Simulation summary

Q: What does RPBE ΔSCF on r2SCAN+rVV10 geometries give for a surface Mo atom (bonded to 2 O and 10 Mo, and to F of the adsorbate; 1.1 Å below the adsorbate-free surface's top heavy atom) beside reacted SiF4 (split into F3Si (on O) and F (on Mo)) on half-monolayer (2×1) phase of O in triply coordinated sites on Mo(110) (adsorption density 0.89 nm⁻²) (remark: its lab check passed, but had no case like this; other products may be lower)?
A: The Mo 3d5/2 core-level binding energy relative to E_F (calibrated against one experimental peak) is 228.31 eV and the ΔE_B(Mo 3d5/2) relative to the substrate line is 0.41 eV.